According to r²SCAN, an O atom (bonded to 2 In and 1 Ga; 2.88 Å from the defect) at an O vacancy holding one H (charge +1; as H on metal; the missing O was bonded to 1 In and 3 Zn; nearest metals Zn at 1.8 Å, Zn at 2.0 Å, In at 2.2 Å, Zn at 2.6 Å and Ga at 3.3 Å) in InGaZnO₄ with an amorphous structure (remark: such values missed their lab check; a learned potential made the glass) has a C_Q(¹⁷O) of 4.79 MHz and an EFG asymmetry parameter η of 0.65.